crystal & space group & case & method & bulk modulus [GPa] \\
\hline
Li2AuBi & Cmcm & - & r²SCAN+rVV10 & 35 \\
Mg$_2$NiGa & F$\bar{4}$3m & - & DFT (r2SCAN) & 82 \\
Ce3Ga & Pm-3m & - & DFT (r2SCAN) & 40 \\
Tl$_2$Ag$_2$TeS & P2$_1$/m & - & r²SCAN+rVV10 & 35 \\
Ti$_2$Cu$_2$In & I4/mmm & - & DFT (r2SCAN) & 119 \\
BePdF$_6$ & P1 & - & r²SCAN+rVV10 & 41 \\
Na$_2$AuBi & Cmcm & - & DFT (r2SCAN) & 26 \\
YCu$_2$ & Imma & - & DFT (r2SCAN) & 88 \\
Lu2Hf2SiS3 & P63/mmc & no spin & DFT (PBE) & 105 \\
cesium nitrite (CsNO$_2$) & Amm2 & - & r²SCAN+rVV10 & 22 \\
NiTiN & P4/nmm & - & DFT (r2SCAN) & 240 \\
Pd$_6$In$_2$B & P$\bar{6}$2m & - & DFT (r2SCAN) & 152 \\